Formula & Space group & Theory & Result \\
\hline
Ga₃Cu₂Ti & Cmmm & r2SCAN & V_zz(Ti) -0.45 ×10²¹ V/m²; asymmetry parameter η of the Ti EFG tensor 0.38; magnitude of C_Q(Ti) 2.68 MHz; position of the highest-frequency peak in the titanium NQR spectrum 0.566 MHz; V_zz(Cu) 1.73 ×10²¹ V/m²; asymmetry parameter η of the Cu EFG tensor 0.10 \\
Ba2Cu2SbAs & P-6m2 & r²SCAN+rVV10 & V_zz(Ba) -5.03 ×10²¹ V/m²; asymmetry parameter η of the Ba EFG tensor 0.00; magnitude of C_Q(Ba) 28.7 MHz; position of the highest-frequency peak in the barium NQR spectrum 14.4 MHz; V_zz(Sb) -5.54 ×10²¹ V/m²; asymmetry parameter η of the Sb EFG tensor 0.00 \\
K3La2AcTe6 & C2/m & r²SCAN+rVV10 & V_zz(La) 1.43 ×10²¹ V/m²; asymmetry parameter η of the La EFG tensor 0.01; magnitude of C_Q(La) 7.10 MHz; position of the highest-frequency peak in the lanthanum NQR spectrum 1.52 MHz; V_zz(Ac) 5.48 ×10²¹ V/m²; asymmetry parameter η of the Ac EFG tensor 0.01 \\
CuLa₂Te₄ & P2₁/m & r²SCAN+rVV10 & V_zz(Cu) 2.68 ×10²¹ V/m²; asymmetry parameter η of the Cu EFG tensor 0.68; magnitude of C_Q(Cu) 14.2 MHz; position of the highest-frequency peak in the copper NQR spectrum 7.65 MHz \\
FeB-type PtY & Pnma & r2SCAN & V_zz(Y) 3.70 ×10²¹ V/m²; asymmetry parameter η of the Y EFG tensor 0.97 \\
Cu₃Rh₂Ni₄ & C2/m & r2SCAN & V_zz(Rh) -2.08 ×10²¹ V/m²; asymmetry parameter η of the Rh EFG tensor 0.44 \\
CsFeBr4 & Pnma & r²SCAN+U+rVV10 & V_zz(Cs) -3.30 ×10²¹ V/m²; asymmetry parameter η of the Cs EFG tensor 0.11; magnitude of C_Q(Cs) 0.274 MHz; position of the highest-frequency peak in the cesium NQR spectrum 0.059 MHz; V_zz(Fe) -1.05 ×10²¹ V/m²; asymmetry parameter η of the Fe EFG tensor 0.40 \\
Ca6Ge2N & P21/c & r2SCAN & V_zz(Ge) 4.04 ×10²¹ V/m²; asymmetry parameter η of the Ge EFG tensor 0.80; magnitude of C_Q(Ge) 19.2 MHz; position of the highest-frequency peak in the germanium NQR spectrum 3.02 MHz; V_zz(N) -0.58 ×10²¹ V/m²; asymmetry parameter η of the N EFG tensor 0.78 \\
MnPd7 & Fm-3m & r2SCAN & V_zz(Mn) 0.00 ×10²¹ V/m² \\
BiLiB₂O₅ & C2/c & r2SCAN & V_zz(Li) 0.24 ×10²¹ V/m²; asymmetry parameter η of the Li EFG tensor 0.10; magnitude of C_Q(Li) 0.228 MHz; position of the highest-frequency peak in the lithium NQR spectrum 0.114 MHz; V_zz(Bi) -36.4 ×10²¹ V/m²; asymmetry parameter η of the Bi EFG tensor 0.56 \\
SnRuMg₂ & P6₃/mmc & r2SCAN & V_zz(Mg) -0.71 ×10²¹ V/m²; asymmetry parameter η of the Mg EFG tensor 0.00; magnitude of C_Q(Mg) 3.42 MHz; position of the highest-frequency peak in the magnesium NQR spectrum 1.02 MHz; V_zz(Ru) -1.00 ×10²¹ V/m²; asymmetry parameter η of the Ru EFG tensor 0.00 \\
Sn₄Ag₃PdBa₂ & P4̄m2 & r2SCAN & V_zz(Ba) 1.09 ×10²¹ V/m²; asymmetry parameter η of the Ba EFG tensor 0.58; magnitude of C_Q(Ba) 6.24 MHz; position of the highest-frequency peak in the barium NQR spectrum 3.29 MHz; V_zz(Pd) 2.75 ×10²¹ V/m²; asymmetry parameter η of the Pd EFG tensor 0.00 \\
PtPd₂Sc₅ & I4/mcm & r2SCAN & V_zz(Pd) 13.7 ×10²¹ V/m²; asymmetry parameter η of the Pd EFG tensor 0.28; magnitude of C_Q(Pd) 218 MHz; position of the highest-frequency peak in the palladium NQR spectrum 64.5 MHz \\
C₁₆H₂₆O₂S₂ & P1̄ & r²SCAN+rVV10 & V_zz(O) 16.0 ×10²¹ V/m²; asymmetry parameter η of the O EFG tensor 0.29; magnitude of C_Q(O) 9.91 MHz; position of the highest-frequency peak in the oxygen NQR spectrum 2.93 MHz; V_zz(S) -17.6 ×10²¹ V/m²; asymmetry parameter η of the S EFG tensor 0.30 \\
CaCu5 & P6/mmm & r2SCAN & V_zz(Ca) 2.64 ×10²¹ V/m²; asymmetry parameter η of the Ca EFG tensor 0.00; magnitude of C_Q(Ca) 2.60 MHz; position of the highest-frequency peak in the calcium NQR spectrum 0.557 MHz \\
Ru₂VTa₃ & P4/mmm & r2SCAN & V_zz(V) 4.93 ×10²¹ V/m²; asymmetry parameter η of the V EFG tensor 0.00; magnitude of C_Q(V) 6.20 MHz; position of the highest-frequency peak in the vanadium NQR spectrum 1.33 MHz; V_zz(Ru) -4.19 ×10²¹ V/m²; asymmetry parameter η of the Ru EFG tensor 0.00 \\